DFT results

LAK on r²SCAN geometries run on a-In-Ga-O (cation ratio In:Ga = 1:2), Ga atom (bonded to 4 O; to 5 O without the defect; 2.70 Å from the defect) at an O vacancy holding two H (charge +2; as one H on metal and a hydroxyl; the missing O was bonded to 2 In and 1 Ga; nearest metals Ga at 1.9 Å, In at 2.3 Å, In at 2.4 Å, In at 3.4 Å and Ga at 3.5 Å) (remark: such values missed their lab check; a learned potential made the glass; includes a lasting rearrangement of the glass; the sign means little, as η is near 1) finished: quadrupole coupling C_Q of ⁷¹Ga = 29.0 MHz
r2SCAN run on Ti2CN [I4_1/amd], one O atom captured by the Ti monovacancy, O with 5 Ti in its coordination shell, host C pushed out of the lattice sites finished: vibrational energy ħω of O in the fixed host (lowest of three modes) = 48 meV, vibrational energy ħω of O in the fixed host (middle of three modes) = 48 meV, vibrational energy ħω of O in the fixed host (highest of three modes) = 52 meV
r²SCAN+rVV10 run on otherwise H-passivated (110) surface of Si, band of the Si-H stretch of SiH bonded to three Si (one mode per cell) at the reacting site after the step Ge2H6(g) → Ge2H5* + H* (at two bonded surface atoms (bare Si and bare Si)), lateral cell size 1.3 nm² (remark: not checked against measurements; the product may have lower forms) finished: infrared intensity (per cell, field normal to the surface) = 8.3 km/mol
r²SCAN+rVV10 run on ordered GeSe0.25S0.75 [P-1], substitutional In on the Ge site, ordered alloy, Wyckoff position 2i, coordinated by 3 S at an average distance of 2.44 Å (remark: this charge state isn't settled) finished: distance from the In atom to its nearest neighbour, S (charge +1) = 2.56 Å, displacement of the In atom from the lattice site (charge +1) = 0.52 Å